{"formula": "GaAl4P3Se3", "sg": "Pmm2", "xc": "DFT-r2SCAN", "m_e* [m_0]": 0.41}
{"formula": "IrNaS2", "sg": "R3m", "xc": "DFT-PBEsol", "m_e* [m_0]": 0.34}
{"formula": "B3AlP3Sb", "sg": "Cm", "xc": "HLE16", "m_e* [m_0]": 0.40}
{"formula": "In2Al2AsSb3", "sg": "P-4m2", "xc": "TM", "m_e* [m_0]": 0.06}
{"formula": "BGaAl3As5", "sg": "Imm2", "xc": "DFT (LDA)", "m_e* [m_0]": 0.33}
{"formula": "Cd8S2Te3Se3", "sg": "P1", "xc": "DFT-r2SCAN", "m_e* [m_0]": 0.11}
{"formula": "Be4ZnCdSe6", "sg": "P1", "xc": "rSCAN", "m_e* [m_0]": 0.39}
{"formula": "Sn3SrS4", "sg": "R-3m", "xc": "DFT-r2SCAN", "m_e* [m_0]": 0.22}
{"formula": "TlMgAsCl6", "sg": "P312", "xc": "DFT (LDA)", "m_e* [m_0]": 1.40}
{"formula": "CsSrScI6", "sg": "P312", "xc": "TASK", "remark": "doubtful", "m_e* [m_0]": 7.26}
{"formula": "AlSc2In3N6", "sg": "P3m1", "xc": "DFT-PBEsol", "remark": "doubtful", "m_e* [m_0]": 0.45}
{"formula": "LaAuS2", "sg": "C2/m", "xc": "r2SCAN+D4", "m_e* [m_0]": 0.45}
{"formula": "AuAsO2", "sg": "P21/m", "xc": "DFT-r2SCAN", "remark": "doubtful: it relaxed to a cell whose proportions differ from the given one's by over 8%", "m_e* [m_0]": 0.63}
{"formula": "ordered Hg0.25Mg0.75O", "sg": "P-4m2", "xc": "r2SCAN-L", "m_e* [m_0]": 0.32}
{"formula": "GaLaOSe2", "sg": "Aem2", "xc": "DFT-PBEsol", "m_e* [m_0]": 1.34}
{"formula": "AuNaICl", "sg": "R3m", "xc": "optPBE-vdW", "m_e* [m_0]": 0.44}
{"formula": "LaSr2LiSe4", "sg": "P2/m", "xc": "HISS", "m_e* [m_0]": 0.43}
{"formula": "BiCa2Cl", "sg": "R-3m", "xc": "optB88-vdW", "m_e* [m_0]": 0.15}
{"formula": "Ag3LiGe2O6", "sg": "P2_1", "xc": "DFT-r2SCAN", "m_e* [m_0]": 0.40}
{"formula": "GaNa4Cl5", "sg": "C2/m", "xc": "DFT-r2SCAN", "m_e* [m_0]": 1.47}
{"formula": "B2CS", "sg": "I-42d", "xc": "DFT (LDA)", "m_e* [m_0]": 0.35}
{"formula": "CaSrNCl", "sg": "R-3m", "xc": "SCAN+rVV10", "m_e* [m_0]": 0.55}
{"formula": "BiCa4Te2Cl", "sg": "I4/mmm", "xc": "GLLB-SC", "remark": "doubtful", "m_e* [m_0]": 0.40}
{"formula": "ordered KTa0.75Nb0.25O3", "sg": "Im-3m", "xc": "DFT-r2SCAN", "m_e* [m_0]": 0.43}